Calculated properties

## ferroelectric orthorhombic hafnium(IV) oxide, silicon dopant on a hafnium site complexed with a tantalum dopant on a hafnium site, lowest-energy configuration for each charge state
HSE06 results
remark: not checked against measurements
change in formation energy at a hydrostatic volume change of -1.5% (charge +1, Fermi level at the valence band top): -69 meV
change in formation energy at a hydrostatic volume change of +1.5% (charge +1, Fermi level at the valence band top): 33 meV
change in formation energy at +2% biaxial strain in the (001) plane (charge +1, Fermi level at the valence band top): -258 meV
change in formation energy at -1% strain under uniaxial stress along [100] (charge +1, Fermi level at the valence band top): 88 meV
change in formation energy at +1% strain under uniaxial stress along [100] (charge +1, Fermi level at the valence band top): -109 meV